First-principles data

With PBEsol, we obtain for AgPbBr3 (Pm) (remark: doubtful) an electron effective mass m* of 0.41 m_e.

Calculations on Cd2HgZnSe4 (Amm2) with r2SCAN yield an electron effective mass m* of 0.06 m_e.

With r2SCAN+D3(BJ)-ATM, we obtain for Zr3TiN4O2 (Amm2) (remark: doubtful) an electron effective mass m* of 0.39 m_e.

With HSE06, we obtain for In3GaS6 (R3) an electron effective mass m* of 0.11 m_e.

With mBJ, we obtain for AlB2N2P (I-4m2) an electron effective mass m* of 0.41 m_e.

With PBEsol, we obtain for YRhH6 (R-3m) an electron effective mass m* of 0.51 m_e.

With r2SCAN+rVV10, we obtain for KNa2Cu3P2 (R-3m) an electron effective mass m* of 0.19 m_e.

Calculations on Sr2ZrO3F2 (P4/nmm) with PBEsol yield an electron effective mass m* of 0.52 m_e.